DFT results

r2SCAN+rVV10 gives the (123) surface plane of orthorhombic Zn3Rb2S4 in #72 a surface energy of 0.46 J/m2.

r2SCAN predicts that the (10-14) surface plane of rhombohedral TlSbTe2 in #166 has a surface energy of 0.19 J/m2.

r2SCAN+rVV10 predicts that the (332) surface of C16 Zr2Ni in I4/mcm (no spin) has a surface energy of 2.16 J/m2.

RPBE predicts that the (10-14) surface of CdSnBiAs in R3m has a surface energy of 0.12 J/m2.